Mg2PdH4 (C2/c) was studied in r2SCAN, where its me* equals 0.62 m_0.
Within r2SCAN+rVV10, CsRbSnF4 (No. 107) is found to have a me* of 0.60 m_0.
Within r2SCAN+rVV10, K4Nb2OS10 (No. 29) is found to have a me* of 3.70 m_0.
Within r2SCAN+U+rVV10, Tl5CoCl8 (No. 119) is found to have a me* of 24.00 m_0.